First-principles data

Calculations on the sodium thallium oxide NaTlO2 (#166) (at 1.5 GPa) with GGA-PBEsol yield a hole conductivity effective mass (directional harmonic mean) of 1.089 mₑ.
With SevenNet-0 (machine-learned potential), we obtain for Rb (Im-3m) (+1.6% biaxial strain in the (001) plane, other dimensions held) (remark: doubtful: the cell may not be fully relaxed) a strain energy of 0.000 meV/atom and an average of the two in-plane principal stresses (tension taken as positive) of 0.000 GPa.